formula	case	functional	remark	segregation energy from a substitutional site in bulk Ru (negative if bound) [eV]
hcp Ru (101̄2)[12̄10] symmetric tilt grain boundary containing F	on the Ru site under the strongest compression, 1 solute/0.69 nm²	r2SCAN meta-GGA	this method missed its lab check	-1.14